crystal  space group  system  functional  remark  result
SiC  P63mc  interstitial He at the threading edge (a-type) dislocation, 4H polytype, Burgers vector 1/3⟨11-20⟩, line along [0001], glide plane (1-100), lowest core structure found, one defect per 10.1 Å of line  r2SCAN  this method missed its lab check in Si; may not be converged with the cell's size; a better reconstructed core would probably bind less  defect–dislocation interaction energy at defect charge q = 0, with attraction counted as positive 1.54 eV
cubic gallium monoarsenide  F-43m  Bi on As's site at the Ga core of the perfect 60° dislocation, Burgers vector 1/2⟨110⟩, line along ⟨110⟩, glide plane (111), core structure: glide set, with a 5/7 ring and a single period, one defect per 16.0 Å of line  HSE06 on r2SCAN geometries  the same calculation in r2SCAN missed its lab check in Si  binding energy to the dislocation (positive = attractive) at a Fermi level 0.17 eV above the VBM 0.80 eV; binding energy to the dislocation (positive = attractive) at a Fermi level 1.08 eV above the VBM 0.80 eV